Computed values

Within PBEsol, tetragonal Pt$_{3}$IrLa$_{2}$Si$_{4}$ [P$\bar{4}$m2, #115] is found to have a D(E) averaged from about 0.4 eV below to about 0.4 eV above E$_{F}$ of 0.483 states/eV per atom.
In substituting for Cd in TlCdZrF7 [Cmcm] (1 in 4) was studied in HSE06, where its calculated maximum gap around the Fermi energy equals 3.827 eV, its calculated electronic gap between occupied and empty levels equals 1.302 eV, its total magnetic moment per cell equals 1 Bohr magnetons and its highest spin magnetic moment among all atomic sites equals 0.332 Bohr magnetons.
Within vdW-DF-cx, a (110)-oriented tetragonal Cu$_{5}$Rh surface [P4/mmm, #123] (film 7.3 angstroms in thickness) (remark: doubtful: it includes the strain energy of another functional's geometry) is found to have a γ$_{surf}$ of 2.30 J/m^2.
Within LDA, the (100) surface of Cr3Rh4 [I4/mmm] (5.3 Å film) (remark: doubtful: the cells may differ in a second way, such as a distortion that only some of them made, so their differences needn't come from the stated change) is found to have a D(E) averaged from about 0.2 eV below to about 0.2 eV above E$_{F}$ of 1.266 states/eV per atom.
A (010) film of RuCs$_{4}$O$_{4}$ (roughly 13 angstroms thick, using the ordered phase's crystallographic axes) was studied in r²SCAN, where its highest spin magnetic moment among all atomic sites equals 1.123 Bohr magnetons.
A neutral vacancy on the nitrogen sublattice (VN) (next to 2 Al and 2 In) in orthorhombic Al$_{4}$InN$_{5}$ [Imm2, #44] (50-atom supercell) was studied in PBEsol, where its total magnetic moment per cell equals 1 Bohr magnetons and its highest spin magnetic moment among all atomic sites equals 0.039 Bohr magnetons.
Within rVV10, rhombohedral TaHf$_{2}$Se$_{6}$ [R$\bar{3}$, #148] is found to have a formation energy per atom of -1.06 eV atom⁻¹.
Within WC, a (100)-oriented tetragonal Sc$_{3}$Mg$_{5}$ surface [I4/mmm, #139] (film 12.6 angstroms in thickness) is found to have a calculated band gap E$_{g}$ of 0.00 eV.
a (010)-oriented orthorhombic Al$_{2}$GaPdLa surface [Imm2, #44] (film 8.7 angstroms in thickness) was studied in r2SCAN+SOC, where its D(E) averaged from about 0.2 eV below to about 0.2 eV above E$_{F}$ equals 0.622 states/eV per atom.
Within r²SCAN, Ga12Sn3Sb6TeS2 [Fmm2] is found to have a volume of 27.8 Å³ per atom.
a (100)-oriented orthorhombic Ti$_{2}$ZrGeO$_{8}$ surface [Cmm2, #35] (film 9.7 angstroms in thickness) was studied in HISS (remark: doubtful: it includes the strain energy of another functional's geometry), where its γ$_{surf}$ equals 0.99 J/m^2.
Hf2ZrS2Se4 [C2/m] was studied in LDA, where its hole effective mass (harmonic mean over directions) equals 0.254 m0.
hexagonal Ta$_{2}$Zr [P6$_{3}$/mmc, #194] was studied in HSE06, where its D(E) averaged from about 0.4 eV below to about 0.4 eV above E$_{F}$ equals 1.288 states/eV per atom.
tetragonal Mg$_{2}$STe [I$\bar{4}$2d, #122] was studied in SCAN+rVV10, where its formation energy per atom equals -1.30 eV atom⁻¹.
Within LDA, a (101)-oriented tetragonal Fe$_{3}$Ta$_{2}$La surface [P4/mmm, #123] (film 11.6 angstroms in thickness) is found to have a D(E) averaged from about 0.2 eV below to about 0.2 eV above E$_{F}$ of 1.108 states/eV per atom.
a (111)-oriented cubic In$_{2}$Sc$_{6}$N surface [Fm$\bar{3}$m, #225] (film 20.6 angstroms in thickness) was studied in HSE06, where its D(E) averaged from about 0.2 eV below to about 0.2 eV above E$_{F}$ equals 0.753 states/eV per atom.